First-principles data

bare (010) surface of β-Ga2O3 in a reconstructed form, recoil ejection of Ga from the surface, kick 25° from the outward normal at a random open azimuth to the Ga atom, which has 4 Ga-O bonds to the surface and lies 0.29 Å below the highest atom, 1.37 nm² cell at 0 K, one trajectory after a recoil of 15.52 eV | r2SCAN molecular dynamics | greatest force pulling the Ga back 5.66 eV/Å | rise of the Ga at the greatest force 0.89 Å | angle of its flight from the normal (as the Ga comes clear) 37 degrees | kinetic energy of its lateral motion (as the Ga comes clear) 1.31 eV | kinetic energy of the slab (as the Ga comes clear) 1.46 eV | largest displacement in the slab (as the Ga comes clear) 1.83 Å